Computed values

| Compound | Symmetry | Case | Functional | Remark | Result |
|---|---|---|---|---|---|
| Ti5S8 | C2/m | +2.4% biaxial strain in the (001) plane | DFT (PBE) | - | V/N 18.9 Å^3/atom |
| Li2Na2OTe | R3m | - | MACE-MPA-0 (machine-learned potential) | - | formation enthalpy -1.05 eV/atom |
| BiLa4Sb3 | Pm-3m | - | SevenNet-0 (machine-learned potential) | - | V/N 35.5 Å^3/atom |
| AlRuLa2O6 | P4/mmm | - | DFT (PBE) | doubtful | density of states within about 0.2 eV of the Fermi energy 0.281 states/eV per atom |